DFT results

We ran r2SCAN meta-GGA on an In atom (neighbours O at 2.09, 2.15, 2.18, 2.20, 2.25 and 2.26 Å; nearest metal Ga at 2.79 Å; 4.91 Å from the defect) at an O vacancy holding one H (charge 0; as H on metal; the missing O was bonded to 2 In and 1 Zn; nearest metals In at 1.9 Å, In at 2.3 Å, Zn at 2.4 Å, In at 3.2 Å and Zn at 3.3 Å) in low-density amorphous structure of InGaZnO4 at 5.53 grams per cubic centimetre (remark: not checked against measurements; a learned potential made the glass; this method's Ga and In couplings were 30 to 70% too small in two measured radicals; the isotropic part lacks core polarization; this form is never the stable one in HSE06) and found that its isotropic part of the ¹¹⁵In hyperfine tensor is 78.4 MHz, its ¹¹⁵In A-tensor principal value (smallest by absolute value) is 77.2 MHz, its ¹¹⁵In hyperfine coupling tensor principal component (intermediate in magnitude) is 78.0 MHz and its A_max(¹¹⁵In) (hyperfine principal value of largest magnitude) is 80.0 MHz.